Computed values

When the sublimation Li8(OtBu)8(s) → Li8(OtBu)8(g) (crystal of discrete molecules packed in I$\bar{4}$, 1 f.u. in the primitive cell) is calculated with rev-vdW-DF2 (remark: this method missed its lab check on differences between like compounds; the crystal's structure is less sure, from a coarse mesh), the ΔZPVE (solid → vapor) is -3.2 kJ/mol.

When the gas-phase reaction Ca(EtCp)2 → Ca(EtCp) + EtCp is calculated with a collision-limit estimate on r2SCAN-D4//PBE0-D3(BJ) (remark: not checked against measurements), the upper bound on log10(k∞/s⁻¹) at 200 °C is -21.0, the upper bound on log10(k∞/s⁻¹) at 300 °C is -13.7 and the upper bound on log10(k∞/s⁻¹) at 400 °C is -8.6.

We ran B3LYP-D4/C-PCM with no outer waters on [Fe(C$_{6}$H$_{5}$O$_{7}$)(H$_{2}$O)$_{3}$]⁻(aq) (octahedral, quintet, ligand bound by 1 alcohol OH and 2 carboxyl O, protonated at coordinated alcohol O; ligand, in any protonation state: citrate) and found that its length of the shortest bond between Fe and a carboxyl O of the ligand is 2.058 Å, its longest bond distance between Fe and a carboxyl O of the ligand is 2.105 Å, its bond length from Fe to the ligand's alcohol OH is 2.151 Å, its min. Fe–water bond length is 2.170 Å and its Fe–H2O bond length (max) is 2.193 Å.

When a surface Ni atom (bonded to 5 Si, and to Al of the adsorbate; 0.1 Å below the adsorbate-free surface's top heavy atom) beside reacted AlMe2Cl (split into CH3AlCl (on Ni and Si) and CH3 (on Si)) on bare NiSi(010), in the setting Pnma, whose b is the shortest axis (coverage 0.89 per nm²) is calculated with RPBE ΔSCF on r2SCAN+rVV10 geometries (remark: its lab check passed, but had no case like this; the thin slab distorts; the surface is metastable, as it has a lower form; its calibration, in a metal, may not carry over; other products may be lower), the binding energy of the Ni 2p3/2 photoemission line (zero at the Fermi level, calibrated using one measured line) is 853.25 eV.